* Fm-3m NaI(100) on Fm-3m KCl(100): r2SCAN+rVV10 with HSE06 band edges valence band lineup (film measured from the substrate) 2.29 eV, conduction band lineup (film measured from the substrate) 0.167 eV
* trigonal SnS2(0001)/cubic ZnTe(110) heterojunction: r2SCAN+rVV10 with HSE06 band edges valence band lineup (film measured from the substrate) -1.78 eV, conduction band lineup (film measured from the substrate) -1.53 eV
* SiO2(110) (I-42d)/tetragonal ZnP2(001) heterojunction: r2SCAN+rVV10 with HSE06 band edges valence band lineup (film measured from the substrate) -3.53 eV, conduction band lineup (film measured from the substrate) 2.18 eV
* orthorhombic BaZnOS(010)/cubic PbSe(100) heterojunction: r2SCAN+rVV10 with HSE06 band edges valence band lineup (film measured from the substrate) -1.59 eV, conduction band lineup (film measured from the substrate) 1.48 eV
* cubic RbCl(100)/orthorhombic Si2CN4(100) heterojunction: r2SCAN+rVV10 with HSE06 band edges valence band lineup (film measured from the substrate) -0.257 eV, conduction band lineup (film measured from the substrate) 0.267 eV
* monoclinic HfZrO4(001) [ferroelectric hafnia (100)]/tetragonal Zr3GeO8(001) heterojunction: r2SCAN+rVV10 with HSE06 band edges valence band lineup (film measured from the substrate) 0.208 eV, conduction band lineup (film measured from the substrate) 0.212 eV
* cubic KMgF3(100)/cubic GaAs(100) heterojunction: r2SCAN+rVV10 with HSE06 band edges valence band lineup (film measured from the substrate) -5.16 eV, conduction band lineup (film measured from the substrate) 3.33 eV
* scheelite-type CaZnF4(112)/rhombohedral SrNiF6(10-10) heterojunction: r2SCAN+rVV10 with HSE06 band edges valence band lineup (film measured from the substrate) 1.11 eV, conduction band lineup (film measured from the substrate) 5.10 eV